According to r²SCAN, Mn2AsTe in Pna21, No. 33 has a volume of 27.5 Å³/atom.
According to GGA-PBEsol, Rb2Ti3InBi4 in R-3m has a volume of 30.0 Å³/atom.
According to r²SCAN, CaCd2ZnS4 in Pc, No. 7 has a volume of 25.0 Å³/atom.
According to r²SCAN, Be3AlN3 in P-31m, No. 162 has a volume of 7.3 Å³/atom.
At the r²SCAN level, MnAu6Al2 in C2/m shows a volume of 16.6 Å³/atom.
At the r2SCANh level, SrCu2GeSe4 in I-42m shows a volume of 23.6 Å³/atom.
At the r2SCAN+rVV10 level, Ag2CdSiS4 in I-4, No. 82 shows a volume of 22.0 Å³/atom.
At the r²SCAN level, LiNb5O8 in P21/c, No. 14 shows a volume of 13.4 Å³/atom.